Calculated properties

crystal & symmetry & case & method & remark & average electron effective mass [m0] \\
\hline
ordered Sn₀.₂₅Ge₀.₂₅Si₀.₅O₂ & Imm2, No. 44 & ε_[010] = +1%, uniaxial & DFT-r2SCAN & - & 0.33 \\
Lu₃CuS₃Te₂ & P6̄2m, No. 189 & biaxially strained by -3% in the (101̄0) plane & PBEsol+D3 & doubtful & 0.93 \\
K₅RbS₆ & Amm2, No. 38 & - & DFT-PBE & - & 0.53 \\
Si₂GeN₄ & P2₁/m, No. 11 & ε_[010] = -2%, uniaxial & GFN1-xTB (tight binding) & - & 0.94 \\
AuAgO₈Cl₂ & R3m, No. 160 & - & PBE+D3(BJ) & - & 0.50 \\
Pb2SnTiO6 & P4/mmm & - & DFT-PBE & - & 0.30 \\
MoSSe & Cm & -1.2% biaxial strain in the (100) plane & GFN1-xTB (tight binding) & - & 0.97 \\
SnBiSbTe₄ & - & isolated sheet, +3% in-plane uniaxial strain perpendicular to the shortest lattice vector, other dimensions fixed & DFT-PBE & - & 0.11 \\
Zn₆S₂Se₃Te & Cm, No. 8 & uniaxial [010] strain of -3.6%, laterally clamped & DFT-PBEsol & - & 0.11 \\
Al₃P₂As & Cm, No. 8 & in the Ga₃P₂As lattice & DFT (LDA) & - & 0.31 \\
ordered Si₀.₇₅Ge₀.₂₅O₂ & C2, No. 5 & - & SCAN & - & 0.57 \\
RbBiSe₂ & R3̄m, No. 166 & - & DFT-PBEsol & - & 0.17 \\
ScTlS₂ & P6₃/mmc, No. 194 & biaxially strained by +1.2% in the (101̄0) plane & TPSS & doubtful & 1.67 \\
chalcopyrite silver indium sulfide & - & - & DFT-PBEsol & doubtful: the gap is so narrow that the bands may be inverted & 0.06 \\
GeSiC2 & P-4m2 & -2.25% biaxial strain in the (001) plane & GLLB-SC & - & 0.31 \\
Ba2ZrTiO6 & P4/mmm & +1.5% uniaxial strain along [001] & DFT-PBEsol & doubtful & 0.63 \\